First-principles data

HSE06 gives Ga6N3PAs2 (P31m) a mean density of states in a window of roughly ±0.4 eV centred on EF of 0.063 states/eV per atom.
rev-vdW-DF2+SOC predicts that Fe substituting for Mn (next to 1 Ag, 5 Mn and 8 Pd) in Mn4Pd5Ag (P4/mmm) (25% Fe) (remark: not the ground state) has a mean density of states in a window of roughly ±0.4 eV centred on EF of 0.649 states/eV per atom, a total spin moment ms of the cell of 16.71 μB, a maximum spin magnetic moment on a single atom of 3.871 μB and a maximum absolute m_orb over all atomic sites of 0.078 μB.
vdW-DF2 gives a neutral interstitial carbon atom (C_i) in Mg14NiSn (P-6m2) (simulation box of 32 atoms) (remark: doubtful: the cells may differ in a second way, such as a distortion that only some of them made, so their differences needn't come from the stated change) a mean density of states in a window of roughly ±0.4 eV centred on EF of 0.381 states/eV per atom.
LDA gives In substituting for Ru in RuN2 (Pnnm) (1 in 8) a mean density of states in a window of roughly ±0.4 eV centred on EF of 0.409 states/eV per atom.
PBEsol predicts that Re substituting for Cr in L12 CrPt3 (Pm-3m) (1 in 8) has a mean density of states in a window of roughly ±0.4 eV centred on EF of 1.048 states/eV per atom, a spin polarisation near the Fermi level of 53.26 %, a total spin moment ms of the cell of 20.7 μB and a maximum spin magnetic moment on a single atom of 2.890 μB.
BEEF-vdW predicts that TiSi3TaC5 (P3m1) has a mean density of states in a window of roughly ±0.4 eV centred on EF of 0.200 states/eV per atom.
r2SCAN+D3(BJ) gives neutral selenium on the tellurium site (Se_Te) (next to 3 Pt) in ZrPt2Se4Te2 (P3m1) (simulation box of 36 atoms) a mean density of states in a window of roughly ±0.4 eV centred on EF of 0.203 states/eV per atom.
HSE06 gives CuSb (P21/m) a mean density of states in a window of roughly ±0.4 eV centred on EF of 0.325 states/eV per atom.